Computed values

Sm$_{2}$O$_{2}$(CN$_{2}$) (No. 164), samarium interstitial
functional: r2SCAN with HSE06 band edges
remark: further charges may be stable
PL band width W(300 K) for hole capture by the +2 state: 0.66 eV